Calculated properties

| Compound | Space group | Case | Functional | Remark | Magnetization M [Bohr magnetons per atom] |
|---|---|---|---|---|---|
| tetragonal Sc$_2$RuRhCo$_4$C$_2$ | I4/mmm | - | r2SCAN | - | 0.43 |
| tetragonal KNaMnH$_6$ | I-4m2 | - | AM05 | - | 0.33 |
| trigonal Ta$_2$VSnSe$_8$ | P3m1 | - | r2SCAN | - | 0.10 |
| cubic iron(II) telluride | Fm-3m | - | PBEsol+SOC | not the ground state | 1.33 |
| orthorhombic lithium ruthenate | Immm | - | r2SCAN | - | 0.33 |
| tetragonal ordered TiCoPdGa$_{0.5}$Al$_{0.5}$ | P-4m2 | - | HSE06 | - | 0.49 |
| monoclinic C$_2$CuN$_2$Se$_2$ | C2/m | - | LDA | - | 0.00 |
| monoclinic MnS$_6$F$_2$ | C2/m | (001)-layered antiferromagnetic order | rev-vdW-DF2 | - | 0.00 |
| CrVF6 | R-3 | on the lattice of CrMoF6 | HSE06 | - | 0.62 |
| monoclinic Ge$_2$MnSe$_4$ | C2/m | spin spiral with a rotation angle of 120° | optB86b-vdW | - | 0.00 |
| rhombohedral cesium hexafluoroosmate(V) | R-3m | - | DD-RSH-CAM | - | 0.38 |
| hexagonal Mn$_4$SnSb$_3$ | P-6m2 | parallel spin alignment | mBEEF | - | 1.60 |
| monoclinic MoNO$_5$ | C2/c | under an applied pressure of 4 GPa | optB88-vdW | - | 0.09 |
| anti-ThCr2Si2-type Dy$_2$BiO$_2$ | - | under an applied pressure of 5 GPa | PBEsol+SOC | - | 1.93 |
| Mg4NiSTe4 | I-4 | - | rVV10+SOC | - | 0.20 |
| C6H18Cr2N12 | R-3 | at 1 GPa | HSE06 | - | 0.16 |